Computed values

When the etch step (*Si)SiHCl2 + H2O(g) → *SiH + SiHCl2(OH)(g) (H2O breaking the last Si-Si back bond) on Si(111) surface with each topmost Si atom bonded to one H atom (1.15 nm² surface cell) is calculated with r2SCAN+rVV10, the interatomic distance between the newly bonded Si and H atoms in the product is 1.50 Å.